Simulation summary

Within r2SCAN+rVV10 with HSE06 band edges, a film of MgO(100) [Fm$\bar{3}$m] on PbTiO$_{3}$(210) [P4mm] is found to have a valence-band offset (MgO minus PbTiO$_{3}$) of -1.25 eV and a conduction-band offset (MgO minus PbTiO$_{3}$) of 2.59 eV. a film of NaMgF$_{3}$(010) [Pnma] on SrMoO$_{4}$(001) [I4$_{1}$/a] was studied in r2SCAN+rVV10 with HSE06 band edges, where its valence-band offset (NaMgF$_{3}$ minus SrMoO$_{4}$) equals -1.17 eV and its conduction-band offset (NaMgF$_{3}$ minus SrMoO$_{4}$) equals 3.26 eV. a film of ScAlO$_{3}$(110) [Pnma] on Si$_{2}$N$_{2}$O(010) [Cmc2$_{1}$] was studied in r2SCAN+rVV10 with HSE06 band edges, where its valence-band offset (ScAlO$_{3}$ minus Si$_{2}$N$_{2}$O) equals -0.32 eV and its conduction-band offset (ScAlO$_{3}$ minus Si$_{2}$N$_{2}$O) equals -0.44 eV. I-42d CuAlTe2(110) on F-43m InAs(110), fit 3 was studied in r2SCAN+rVV10 with dielectric-dependent hybrid r2SCAN band edges (remark: this method missed its lab check), where its valence-band offset (CuAlTe$_{2}$ minus InAs) equals -0.06 eV and its conduction-band offset (CuAlTe$_{2}$ minus InAs) equals 1.89 eV. Within r2SCAN+rVV10 with HSE06 band edges, a film of CaCN$_{2}$(01$\bar{1}$2) [R$\bar{3}$m] on AlP(100) [F$\bar{4}$3m] is found to have a valence-band offset (CaCN$_{2}$ minus AlP) of -1.63 eV and a conduction-band offset (CaCN$_{2}$ minus AlP) of 0.96 eV. a film of RbO(011) [Immm] on HfSiO$_{4}$(101) [I4$_{1}$/amd] was studied in r2SCAN+rVV10 with HSE06 band edges, where its valence-band offset (RbO minus HfSiO$_{4}$) equals 1.27 eV and its conduction-band offset (RbO minus HfSiO$_{4}$) equals -2.52 eV. Within r2SCAN+rVV10 with HSE06 band edges, a film of Ag$_{2}$O(100) [Pn$\bar{3}$m] on SiS$_{2}$(110) [Ibam] is found to have a valence-band offset (Ag$_{2}$O minus SiS$_{2}$) of 2.11 eV and a conduction-band offset (Ag$_{2}$O minus SiS$_{2}$) of -0.73 eV. Within r2SCAN+rVV10 with HSE06 band edges, a film of InI(010) [Cmcm] on BaHfN$_{2}$(001) [P4/nmm] is found to have a valence-band offset (InI minus BaHfN$_{2}$) of -0.46 eV and a conduction-band offset (InI minus BaHfN$_{2}$) of -1.19 eV. Within r2SCAN+rVV10 with HSE06 band edges, a film of CuPN$_{2}$(110) [I$\bar{4}$2d] on LiI(110) [Fm$\bar{3}$m] is found to have a valence-band offset (CuPN$_{2}$ minus LiI) of 0.13 eV and a conduction-band offset (CuPN$_{2}$ minus LiI) of -1.55 eV. a film of ZnSe(110) [F$\bar{4}$3m] on AlInAs$_{2}$(100) [P$\bar{4}$m2] [zincblende (110)], coincidence cell 3 was studied in r2SCAN+rVV10 (remark: this method missed its lab check), where its valence-band offset (ZnSe minus AlInAs$_{2}$) equals -0.69 eV and its conduction-band offset (ZnSe minus AlInAs$_{2}$) equals -0.05 eV. Within r2SCAN+rVV10 with HSE06 band edges, a film of Ba$_{5}$Sb$_{4}$(001) [Cmce] on KCl(100) [Fm$\bar{3}$m] is found to have a valence-band offset (Ba$_{5}$Sb$_{4}$ minus KCl) of 5.41 eV and a conduction-band offset (Ba$_{5}$Sb$_{4}$ minus KCl) of -0.47 eV. Within r2SCAN+rVV10 with HSE06 band edges, a film of Rh$_{2}$S$_{3}$(001) [Pbcn] on Y$_{3}$Al$_{5}$O$_{12}$(110) [Ia$\bar{3}$d] is found to have a valence-band offset (Rh$_{2}$S$_{3}$ minus Y$_{3}$Al$_{5}$O$_{12}$) of 1.26 eV and a conduction-band offset (Rh$_{2}$S$_{3}$ minus Y$_{3}$Al$_{5}$O$_{12}$) of -3.84 eV. Within r2SCAN+rVV10 with HSE06 band edges, a film of La$_{2}$O$_{3}$(01$\bar{1}$1) [P$\bar{3}$m1] on GeSb$_{2}$Te$_{4}$(0001) [R$\bar{3}$m] is found to have a valence-band offset (La$_{2}$O$_{3}$ minus GeSb$_{2}$Te$_{4}$) of -1.61 eV. Within r2SCAN+rVV10 with HSE06 band edges, a film of ZnGa$_{2}$O$_{4}$(110) [Fd$\bar{3}$m] on LiH(100) [Fm$\bar{3}$m] is found to have a valence-band offset (ZnGa$_{2}$O$_{4}$ minus LiH) of -1.56 eV and a conduction-band offset (ZnGa$_{2}$O$_{4}$ minus LiH) of -1.10 eV. P63/mmc WS2(0001) on P-3m1 SnS2(0001) was studied in r2SCAN+rVV10 with HSE06 band edges, where its valence-band offset (WS$_{2}$ minus SnS$_{2}$) equals 1.82 eV and its conduction-band offset (WS$_{2}$ minus SnS$_{2}$) equals 1.04 eV. Within r2SCAN+rVV10 with HSE06 band edges, R-3m BaTiF6(01-12) on R-3c AlF3(01-12) is found to have a valence-band offset (BaTiF$_{6}$ minus AlF$_{3}$) of 0.58 eV and a conduction-band offset (BaTiF$_{6}$ minus AlF$_{3}$) of -3.53 eV. Within r2SCAN+rVV10 with HSE06 band edges, a film of TaBO$_{4}$(110) [I4$_{1}$/amd] on MgH$_{2}$(101) [P4$_{2}$/mnm] is found to have a valence-band offset (TaBO$_{4}$ minus MgH$_{2}$) of -0.72 eV and a conduction-band offset (TaBO$_{4}$ minus MgH$_{2}$) of -0.31 eV. a film of BaSnO$_{3}$(100) [Pm$\bar{3}$m] on BaZrO$_{3}$(100) [Pm$\bar{3}$m] was studied in r2SCAN+rVV10 with HSE06 band edges, where its valence-band offset (BaSnO$_{3}$ minus BaZrO$_{3}$) equals -0.25 eV and its conduction-band offset (BaSnO$_{3}$ minus BaZrO$_{3}$) equals -2.35 eV. a film of SrMg$_{2}$Sb$_{2}$(10$\bar{1}$1) [P$\bar{3}$m1] on Si$_{3}$N$_{4}$(10$\bar{1}$0) [P6$_{3}$/m] was studied in r2SCAN+rVV10 with HSE06 band edges, where its valence-band offset (SrMg$_{2}$Sb$_{2}$ minus Si$_{3}$N$_{4}$) equals 2.27 eV and its conduction-band offset (SrMg$_{2}$Sb$_{2}$ minus Si$_{3}$N$_{4}$) equals -2.23 eV. Within r2SCAN+rVV10 with HSE06 band edges, Pca21 HfO2(110) on Ima2 Ca2Al2O5(010) is found to have a valence-band offset (HfO$_{2}$ minus Ca$_{2}$Al$_{2}$O$_{5}$) of -0.58 eV and a conduction-band offset (HfO$_{2}$ minus Ca$_{2}$Al$_{2}$O$_{5}$) of 0.17 eV. a film of CdSnAs$_{2}$(110) [I$\bar{4}$2d] on FeSi(110) [P2$_{1}$3] was studied in r2SCAN+rVV10 with HSE06 band edges, where its valence-band offset (CdSnAs$_{2}$ minus FeSi) equals -0.01 eV and its conduction-band offset (CdSnAs$_{2}$ minus FeSi) equals -1.27 eV. Within r2SCAN+rVV10 with HSE06 band edges, a film of KMgH$_{3}$(100) [Pm$\bar{3}$m] on K$_{2}$PtS$_{2}$(011) [Immm] is found to have a valence-band offset (KMgH$_{3}$ minus K$_{2}$PtS$_{2}$) of -0.90 eV and a conduction-band offset (KMgH$_{3}$ minus K$_{2}$PtS$_{2}$) of 0.31 eV. Fm-3m KCl(100) on F-43m TiCoSb(110) was studied in r2SCAN+rVV10 with HSE06 band edges, where its valence-band offset (KCl minus TiCoSb) equals -4.77 eV and its conduction-band offset (KCl minus TiCoSb) equals 0.43 eV. a film of MgSe(100) [Fm$\bar{3}$m] on PbS(100) [Fm$\bar{3}$m] was studied in r2SCAN+rVV10 with HSE06 band edges, where its valence-band offset (MgSe minus PbS) equals -0.69 eV.